Mo(110)-(2×1)-O (θ = 1/2, 3-fold hollow sites), C atom (in C2H6N; bonded to 3 H and N; one of 2 alike) of reacted Hf(NMe2)4 (split into C6H18HfN3 (on Mo and O) and C2H6N (on Mo)), coverage 0.89 × 10¹⁴ cm⁻²; PBEsol ΔSCF on r2SCAN+rVV10 geometries (remark: not checked against measurements; other products may be lower); binding-energy shift ΔE_B of the C 1s level from that of C bound to 3 H and N in gaseous Hf[N(CH3)2]4 after addition of the adsorbate-free surface's work function φ: -0.64 eV